When Se-substituted In<sub>2</sub>O<sub>3</sub> (Ia-3, 4.17% of the O sublattice, dopant concentration 1.9×10²¹ cm⁻³) (periodically doped with neutral impurities, r2SCAN cell parameters from before doping, excluding SOC) is calculated with HSE06 on r²SCAN geometries (remark: not checked against measurements), the theoretical mean energy of the second-lowest Se p level in the gap (above the valence band edge) is 0.89 eV, the theoretical bottom of the second-lowest Se p level in the gap (above the valence band edge) is 0.88 eV, the theoretical top of the second-lowest Se p level in the gap (above the valence band edge) is 0.90 eV, the filling of the second-lowest Se p level in the gap is 100 % and the share on Se of the second-lowest Se p level in the gap is 34 %.